Computed values

At the CCSD(T)//ωB97X-D3(BJ) level, gaseous ReOF4 (name: tetrafluorooxorhenium) (remark: not checked against measurements) shows an adiabatic ionization energy (AIE) of 10.53 eV, an electron affinity at the fixed neutral geometry of 2.43 eV, an EA (adiabatic) of 2.89 eV and a vertical detachment energy (VDE) of the anion of 3.33 eV.

According to ωB97M-V//ωB97X-D3(BJ), gaseous MnCp(CO)2(NCMe) (name: (acetonitrile)dicarbonyl(cyclopentadienyl)manganese) (remark: not checked against measurements; the double hybrid and the other functionals disagree) has an adiabatic ionization energy (AIE) of 5.94 eV.

According to ωB97M-V//ωB97X-D3(BJ), gaseous TiCl2(Me-amd) (name: dichloro(N,N'-dimethylacetamidinato)titanium) (remark: not checked against measurements) has an adiabatic ionization energy (AIE) of 7.01 eV.

At the CCSD(T)//ωB97X-D3(BJ) level, gaseous Al(NMe2)3 (name: tris(dimethylamido)aluminium) (remark: not checked against measurements) shows an adiabatic ionization energy (AIE) of 7.61 eV.

According to CCSD(T)//ωB97X-D3(BJ), gaseous Te(NEtMe)2 (name: bis(ethylmethylamido)tellurium) (remark: not checked against measurements; the ion is at best metastable) has an adiabatic ionization energy (AIE) of 7.03 eV.

At the ωB97M-V//ωB97X-D3(BJ) level, gaseous ScCl(NMe2) (name: chloro(dimethylamido)scandium) (remark: not checked against measurements) shows an adiabatic ionization energy (AIE) of 6.01 eV.

According to ωB97M-V//ωB97X-D3(BJ), gaseous Pt(C2Me2)(CO) (name: (2-butyne)(carbonyl)platinum) (remark: not checked against measurements) has an adiabatic ionization energy (AIE) of 7.73 eV.

According to r2SCAN-D4//ωB97X-D3(BJ), gaseous GaMe2(hmds) (name: (bis(trimethylsilyl)amido)dimethylgallium) (remark: not checked against measurements) has an adiabatic ionization energy (AIE) of 7.33 eV, an EA (adiabatic) of 0.29 eV and a vertical detachment energy (VDE) of the anion of 1.43 eV.